Simulation summary

At the ωB97X-D3(BJ) level, gaseous SnMe2(OH)2⁻ (doublet, anion of: dihydroxodimethyltin) shows a θ_O-Sn-O of 160 deg.